compound	method	remark	reaction threshold energy from thermochemistry at 0 K [eV]
gas-phase ion-pair formation e⁻ + ZnEt(iBu) → ZnEt⁻ + iBu⁺ (rearranged) + e⁻	B2GP-PLYP-D3(BJ)//ωB97X-D3(BJ)	not checked against measurements	8.62